Calculated properties

According to r²SCAN, AsBePSn [Cc, monoclinic] has a density of 4.61 g/cm³, a signed distance to the hull of all other phases (positive above) of 5 meV atom⁻¹ and a cohesive energy E_c of 3.59 eV/atom.

According to HSE06 with spin-orbit coupling, HRbSn [P2₁/m, monoclinic] has a difference between the direct and fundamental band gaps (HSE06+SOC) of 0.01 eV and an E_g(HSE06) − E_g(HSE06+SOC) of 0.05 eV.